Calculated properties

According to DFT (LDA), Sn2SiC3 (Imm2) has a calculated band gap of 1.2 eV. At the DFT-PBEsol level, Ag2HgGeS2Te2 (Fmm2) (remark: without LO-TO splitting) shows a top optical phonon of 318 cm⁻¹. At the HISS level, AgZnInTe2Se (P1) shows a mean electron mass of 0.12 electron masses. At the hybrid DFT (HSE06) level, NaYO2 (I41/amd) shows a calculated band gap of 6.0 eV. According to HISS, Y2ZnIn (P4/mmm) (-1.2% uniaxial strain along [001]) has a density of states within about 0.2 eV of the Fermi level of 0.481 states/eV per atom, a mean Fermi velocity of 5.080 10⁵ m/s, an energy relative to the unstrained cell of 0.832 meV/atom and a uniaxial stress, positive in tension of -0.906 GPa. Measurements on Cu3AsSe4 (I-42m) find a band gap of 0.88 eV (298 K). According to hybrid DFT (HSE06), Cu3AsSe4 (P-43m) has a calculated band gap of 0.0 eV. At the WC level, In3BiTe4 (I4/mmm) (remark: doubtful: it includes the strain energy of another functional's geometry) shows an energy of formation of -0.2 eV per atom. At the DFT (r2SCAN) level, BaSrZnAs2 (Cmc21) shows a calculated band gap of 0.8 eV.